Computed values

DFT (r2SCAN) gives Ca3La2Rh2 (space group C2/m) an imaginary part of the interband dielectric function at 0.5 eV of 57, an imaginary part of the interband dielectric function at 0.75 eV of 39, an imaginary part of the interband dielectric function at 1 eV of 33, an imaginary part of the interband dielectric function at 1.25 eV of 24, an imaginary part of the interband dielectric function at 1.5 eV of 20 and an imaginary part of the interband dielectric function at 2 eV of 17.
DFT (r2SCAN) gives LaYAuSi₃ (space group Fmmm) an imaginary part of the interband dielectric function at 3 eV of 14 and an imaginary part of the interband dielectric function at 5 eV of 7.6.
DFT (r2SCAN) gives RhPtZnGa (space group F-43m) an imaginary part of the interband dielectric function at 3 eV of 10 and an imaginary part of the interband dielectric function at 5 eV of 5.5.
DFT (r2SCAN) gives Sr₂Ca₄As₃F₂ (space group I4/mmm) an imaginary part of the interband dielectric function at 0.5 eV of 6.6, an imaginary part of the interband dielectric function at 0.75 eV of 1.4, an imaginary part of the interband dielectric function at 1 eV of 2.9, an imaginary part of the interband dielectric function at 1.25 eV of 4.3, an imaginary part of the interband dielectric function at 1.5 eV of 1.8 and an imaginary part of the interband dielectric function at 2 eV of 1.6.